DFT results

rhombohedral V3Mo3Sn2 in R32, rhombohedral, using the V3Mo3Ge2 cell parameters; r2SCAN meta-GGA; bulk resistivity at room temperature 36.5 micro-ohm cm
tetragonal LuAgO in P4/nmm, tetragonal; r2SCAN meta-GGA; formation energy per atom -2.16 eV/atom
Al2S2IBr in Cm, +1.2% shear strain between [010] and [100]; HSE06+D3; computed VBM–CBM gap 2.84 eV
Fr2Ag5AuS4 in C2/m; DFT (PBEsol); average high-frequency dielectric constant 5.103; n_∞ (orientational average) 2.259